| Crystal | Symmetry | System | Theory | Result |
|---|---|---|---|---|
| orthorhombic Ru6WTi2Ta3 | Imm2 | - | HSE06 | density of states N(E) averaged over approximately EF ± 0.4 eV 0.385 states/eV per atom; ΔH_mix relative to Ta5WRu6 (Immm) and Ti5WRu6 (Immm) 34.47 meV per atom |
| orthorhombic Au3Ba2Si | Pmm2 | substitutional gallium impurity at the gold site (GaAu) (next to 2 Si), 1 in every 12 substituted | HSE06 | density of states N(E) averaged over approximately EF ± 0.4 eV 0.429 states/eV per atom |
| IrCo5Al6 | C2/m | - | PBEsol | density of states N(E) averaged over approximately EF ± 0.4 eV 0.458 states/eV per atom |
| monoclinic GaAlZn8 | C2/m | - | PBEsol | density of states N(E) averaged over approximately EF ± 0.4 eV 0.294 states/eV per atom; max. Γ phonon freq. (computed cell) 314.4 cm-1 |
| Sc2Ru4GaAl | P4/mmm | Cd substituting for Ga, 1 in 4 | r2SCAN | density of states N(E) averaged over approximately EF ± 0.4 eV 0.962 states/eV per atom |
| orthorhombic Mo2Nb4SiGe3 | Amm2 | - | HSE06 | density of states N(E) averaged over approximately EF ± 0.4 eV 0.479 states/eV per atom; ΔH_mix relative to Nb2MoSi2 (P4/mbm) and Nb2MoGe2 (P4/mbm) 0.383 meV per atom |
| hexagonal SnRhZr | P-62c | substitutional lead impurity at the tin site (PbSn), 1 in every 12 substituted | PBEsol | density of states N(E) averaged over approximately EF ± 0.4 eV 0.416 states/eV per atom |
| delafossite CoPdO2 | R-3m | substitutional niobium impurity at the palladium site (NbPd), 1 in every 7 substituted | PBEsol | density of states N(E) averaged over approximately EF ± 0.4 eV 0.372 states/eV per atom |
| Ti6V2CN3 | Cm | Sn substituting for Ti (site 1 of 6), 1 in 18 | r2SCAN+rVV10 | density of states N(E) averaged over approximately EF ± 0.4 eV 0.603 states/eV per atom |
| tetragonal Ni4RhCoSi6 | I4/mmm | - | MVS | density of states N(E) averaged over approximately EF ± 0.4 eV 0.477 states/eV per atom |
| rhombohedral IrSr2Ge | R3m | substitutional nickel impurity at the iridium site (NiIr), 14.3% Ni doping | r2SCAN | density of states N(E) averaged over approximately EF ± 0.4 eV 0.764 states/eV per atom |
| trigonal Al6Cu2NiPt | P3m1 | substitutional silicon impurity at the aluminum site (SiAl) (site 6 of 6), 1 in every 24 substituted | r2SCAN+rVV10+SOC | density of states N(E) averaged over approximately EF ± 0.4 eV 0.192 states/eV per atom |
| tetragonal Fe5Si3 | I4/mcm | substitutional arsenic impurity at the silicon site (AsSi) (next to 8 Fe and 2 Si), 1 in every 12 substituted | HSE06 | density of states N(E) averaged over approximately EF ± 0.4 eV 0.251 states/eV per atom; spin polarisation near the Fermi level 0.03 %; net magnetic moment of the simulation cell (spin only) 40.91 μ_B; largest on-site spin moment 2.362 μ_B |
| hexagonal FeV3Nb2 | P6_3/mmc | - | r2SCAN+rVV10 | density of states N(E) averaged over approximately EF ± 0.4 eV 0.936 states/eV per atom |
| rhombohedral TiHf2Te6 | R-3 | neutral antisite tellurium on the titanium sublattice (TeTi), supercell of 36 atoms | rVV10 | density of states N(E) averaged over approximately EF ± 0.4 eV 0.413 states/eV per atom |
| LaIrSn | P31m | In substituting for Sn, 1 in 9 | PBEsol | density of states N(E) averaged over approximately EF ± 0.4 eV 0.598 states/eV per atom |
| tetragonal SnIn6Ca | P4/mmm | neutral indium monovacancy (VIn) (site 1 of 2), supercell of 32 atoms | PBEsol | density of states N(E) averaged over approximately EF ± 0.4 eV 0.449 states/eV per atom |
| tetragonal GaZn4Ti5 | P4/mmm | - | r2SCAN | density of states N(E) averaged over approximately EF ± 0.4 eV 0.886 states/eV per atom |
| monoclinic W2NbSSe5 | Cm | - | rev-vdW-DF2 | density of states N(E) averaged over approximately EF ± 0.4 eV 0.379 states/eV per atom |
| Ag2CuAl | P2/m | - | vdW-DF | density of states N(E) averaged over approximately EF ± 0.4 eV 0.279 states/eV per atom |
| tetragonal InPd2Zr3 | P4/mmm | neutral palladium monovacancy (VPd), supercell of 24 atoms | r2SCAN+SOC | density of states N(E) averaged over approximately EF ± 0.4 eV 0.891 states/eV per atom |
| hexagonal Sc5As3 | P6_3/mcm | neutral scandium monovacancy (VSc) (15-fold site), supercell of 48 atoms | PBEsol | density of states N(E) averaged over approximately EF ± 0.4 eV 0.781 states/eV per atom |
| monoclinic Y6GeTe3Se2 | C2/m | substitutional bromine impurity at the tellurium site (BrTe) (site 1 of 2), 1 in every 9 substituted | HSE06 | density of states N(E) averaged over approximately EF ± 0.4 eV 0.337 states/eV per atom |
| monoclinic Ti8C3N4 | C2/m | substitutional silicon impurity at the carbon site (SiC) (site 2 of 2), 1 in every 6 substituted | PBEsol | density of states N(E) averaged over approximately EF ± 0.4 eV 0.364 states/eV per atom |